Simulation summary

PBEsol on r2SCAN geometries predicts that the recoil ejection of HfCl2 from the surface of chlorine-modified monoclinic HfO$_{2}$(-111) (formerly bare, O substituted by 2 Cl, 5.3 per nm²) (kick along the outward normal to the group HfCl2 as a whole with ligands that it shared with its neighbours, which has 4 Hf-O and 2 Cl-Hf bonds to the surface and whose Hf lies 5.73 Å below the highest atom, 1.31 nm² cell at 0 K) (remark: not checked against measurements) has an unrelaxed removal energy of neutral HfCl$_{2}$ (all atoms fixed) of 18.01 eV.